Simulation summary

We ran rev-vdW-DF2 on AsTe (Fm-3m, #225) ((001) in-plane biaxial strain of +1%) and found that its lowest q = 0 optical phonon frequency ν_opt (minus sign if imaginary) is 124.8 cm^-1. When HfZr (P-6m2) is calculated with PBE, the lowest q = 0 optical phonon frequency ν_opt (minus sign if imaginary) is 84.15 cm^-1. We ran SevenNet-0 (machine-learned potential) on TaSbS5 (I4mm, #107) and found that its lowest q = 0 optical phonon frequency ν_opt (minus sign if imaginary) is -143.1 cm^-1. When anatase titanium dioxide (I4_1/amd, #141) ((100) in-plane biaxial strain of -1%) is calculated with GFN1-xTB (tight binding), the lowest q = 0 optical phonon frequency ν_opt (minus sign if imaginary) is -25.27 cm^-1. When ordered LaSe0.75S0.25 (Pm-3m, #221) is calculated with PET-OMat-S (machine-learned potential), the lowest q = 0 optical phonon frequency ν_opt (minus sign if imaginary) is 60.80 cm^-1. We ran PBE on Na3BrI2 (P-3m1, #164) (+3% (0001) biaxial strain, out-of-plane dimension fixed) and found that its lowest q = 0 optical phonon frequency ν_opt (minus sign if imaginary) is 36.31 cm^-1 and its one-third of the trace of the high-frequency dielectric tensor is 3.108. We ran MACE-MPA-0 (machine-learned potential) on ordered Tm2Mg0.5Hg0.5S4 (F-43m, #216) and found that its lowest q = 0 optical phonon frequency ν_opt (minus sign if imaginary) is 43.75 cm^-1. We ran PBEsol on wurtzite BeO (P63mc) and found that its lowest q = 0 optical phonon frequency ν_opt (minus sign if imaginary) is 323.7 cm^-1. When HP3-silicon disulfide (-3% axial strain in the [100] direction) is calculated with SevenNet-l3i5 (machine-learned potential), the lowest q = 0 optical phonon frequency ν_opt (minus sign if imaginary) is 101.8 cm^-1. When the niobium titanium nitride NbTiN (Pmn2_1, #31) is calculated with PET-OMAD-S (machine-learned potential), the lowest q = 0 optical phonon frequency ν_opt (minus sign if imaginary) is 128.7 cm^-1. When GaBP2 (P3m1, #156) is calculated with PBEsol, the lowest q = 0 optical phonon frequency ν_opt (minus sign if imaginary) is 115.5 cm^-1. We ran r2SCAN on ordered ZnS0.625Se0.375 (P3m1, #156) and found that its lowest q = 0 optical phonon frequency ν_opt (minus sign if imaginary) is 29.23 cm^-1, its one-third of the trace of the high-frequency dielectric tensor is 5.780 and its direction-averaged n(0) is 2.404. We ran PET-OMat-S (machine-learned potential) on the zirconium niobium silicide ZrNb3Si4 (Pm, #6) and found that its lowest q = 0 optical phonon frequency ν_opt (minus sign if imaginary) is 154.2 cm^-1. When PdS (P63/mmc) is calculated with PET-MAD-S 1.6 (machine-learned potential), the lowest q = 0 optical phonon frequency ν_opt (minus sign if imaginary) is 87.47 cm^-1. We ran PBE on WC-type niobium nitride and found that its lowest q = 0 optical phonon frequency ν_opt (minus sign if imaginary) is 505.4 cm^-1. We ran PBE+D3(BJ) on the hafnium platinum sulfide HfPtS4 (P2/m, #10) and found that its lowest q = 0 optical phonon frequency ν_opt (minus sign if imaginary) is -82.01 cm^-1.